{"formula": "[WO₃(C₆H₄NO₂)(OH)]²⁻(aq)", "case": "distorted octahedral, singlet, ligand bound by 1 carboxyl O and 1 ring N; ligand, in any protonation state: picolinate", "xc": "B3LYP-D4/C-PCM with no outer waters", "maximum harmonic vibrational wavenumber [cm-1]": 3830}
{"formula": "gas-phase dissociation MnCp(OH) → Mn(OH) + Cp", "xc": "CCSD(T)//ωB97X-D3(BJ)", "remark": "not checked against measurements", "0 K bond dissociation energy [eV]": 3.39}
{"formula": "beta-Ga2O3", "sg": "C2/m", "case": "Ca on Ga's site next to Hf on Ga's site, charge +1, spin 1/2, on the Ga site with 6 O at a mean 2.00 Å and the Ga site with 6 O at a mean 2.00 Å, about C1 symmetry, nucleus: Ga with 6 O at 1.94 to 2.08 Å, 4.35 Å from the atom with the most spin", "xc": "r2SCAN on HSE06 geometries", "CQ(⁶⁹Ga) [MHz]": 11.7, "net spin within the atom's Voronoi cell [electrons]": 0.000}
{"formula": "aqueous etching of the Hf–O linkage of the cluster Hf(OH)₃-OZr(OH)₃, a model of doped or mixed HfO₂, by HF", "case": "3 further explicit waters, etchant at 1 mol/L, a path on which the metal first binds the new group", "xc": "ωB97M-V/SMD//B3LYP-D4", "remark": "this method missed its lab check; the change with temperature is unreliable; the metal has fewer neighbors than in many solids, so may react far more easily than its film; the metal may hold too few waters; ωB97M-V's barriers on metals are below measured ones; forms with a further bridge, which can be much lower, were left out", "maximum Gibbs energy rise from the reactants or any minimum to a later transition state at 80 °C [kJ/mol]": 54.1, "decadic logarithm of the Eyring–Polanyi rate per bond in s⁻¹ at 80 °C with etchant at 1 mol dm⁻³": 4.9}